First-principles data

PET-OMat-S (machine-learned potential) predicts that TaMo5Pt2 [P-4m2] has a formation energy from the elements of -0.2 eV/atom.
PET-OMAD-S (machine-learned potential) predicts that HfNbC2 [P4/mmm] ((1+1) SL) has a formation energy from the elements of -0.8 eV/atom.
AM05 gives TaCo2Al [P4/mmm] a formation energy from the elements of -0.4 eV/atom.
LAK predicts that MgPb3S4 [Pm-3m] has a formation energy from the elements of -0.8 eV/atom.
PBEsol predicts that TiRuNiSi2 [I-4m2] has a formation energy from the elements of -0.6 eV/atom.
PET-OMat-S (machine-learned potential) gives InGaN2 [R3m] a formation energy from the elements of -0.2 eV/atom.
r²SCAN predicts that Tl3TaS4 [I-43m] has a formation energy from the elements of -0.8 eV/atom.
PBEsol gives LaAl2Sb2 [P-3m1] a formation energy from the elements of -0.3 eV/atom.
PBE gives InAuPtSn [P3m1] a formation energy from the elements of -0.4 eV/atom.
PBEsol gives Hf2CSn MAX phase [P6_3/mmc] a formation energy from the elements of -0.8 eV/atom.
PET-OMat-S (machine-learned potential) gives Ca3GeP [Pm-3m] a formation energy from the elements of -0.6 eV/atom.
PBEsol predicts that Hf2MgB6 [R-3m] has a formation energy from the elements of -0.7 eV/atom.
PBE gives LaAg3B2 [P6/mmm] a formation energy from the elements of 0.4 eV/atom.
PET-OMAD-S (machine-learned potential) predicts that HfTaNbC3 [I4mm] has a formation energy from the elements of -0.8 eV/atom.
PET-OMAD-S (machine-learned potential) predicts that HfZr2C2N [P3m1] has a formation energy from the elements of -1.4 eV/atom.
PET-MAD-S 1.6 (machine-learned potential) predicts that GaAl3As4 [P-43m] has a formation energy from the elements of -0.6 eV/atom.
MACE-MPA-0 (machine-learned potential) gives WGeC2 [R3m] a formation energy from the elements of 0.5 eV/atom.
LDA predicts that MgAgAs [F-43m] has a formation energy from the elements of -0.3 eV/atom.
PBEsol gives HfGeN2 [R3m] (remark: doubtful) a formation energy from the elements of -0.6 eV/atom.
PBEsol predicts that In2PSb [P-4m2] has a formation energy from the elements of -0.1 eV/atom.
LDA gives AlB2N2P [P3m1] a formation energy from the elements of -0.8 eV/atom.
PBEsol+SOC predicts that LaRuSi3 [I4mm] (remark: doubtful: it includes the strain energy of another functional's geometry) has a formation energy from the elements of -0.8 eV/atom.
optB88-vdW predicts that ZrWC2 [P-6m2] (remark: doubtful: it includes the strain energy of another functional's geometry) has a formation energy from the elements of -0.5 eV/atom.
LDA gives InScN2 [R3m] a formation energy from the elements of -1.1 eV/atom.
LDA predicts that CdPb2S2Se [I4/mmm] (remark: doubtful: it includes the strain energy of another functional's geometry) has a formation energy from the elements of -0.5 eV/atom.
SCAN gives rock-salt titanium(IV) carbide a formation energy from the elements of -1.0 eV/atom. In experiments on TiC (Fm-3m), the formation enthalpy is -184.5 kJ/mol (298 K).
LDA predicts that HfSiC2 [P3m1] has a formation energy from the elements of 0.0 eV/atom.
r²SCAN gives TiTaC [R3m] a formation energy from the elements of -0.7 eV/atom.
r²SCAN gives B2 ruthenium monosilicide a formation energy from the elements of -0.6 eV/atom. Experiment gives RuSi (phase not stated) a formation enthalpy of -15.9 kcal/mol (298 K).
SCAN predicts that LiGaGe [F-43m] has a formation energy from the elements of -0.3 eV/atom.
PBE gives GaAlBP3 [P3m1] a formation energy from the elements of -0.2 eV/atom.
PBEsol gives anatase-type SnO2 [I41/amd] a formation energy from the elements of -1.7 eV/atom. In the lab, SnO2 (tetragonal, P42/mnm) shows a formation enthalpy of -580.7 kJ/mol, or -2.006 eV/atom (298 K).